BaHfP2O8 (P-3m1) was studied in AM05 (remark: doubtful: it includes the strain energy of another functional's geometry), where its energy of formation equals -2.91 eV/atom.
Within optPBE-vdW, C6H9GaF3NO (P21/c) is found to have an energy of formation of -0.72 eV/atom.
Within r2SCAN meta-GGA, Al2Ga2STe5 (Cm) is found to have an energy of formation of -0.55 eV/atom.
Ru2Ni (Cmcm) was studied in HSE06 hybrid DFT, where its energy of formation equals 0.22 eV/atom.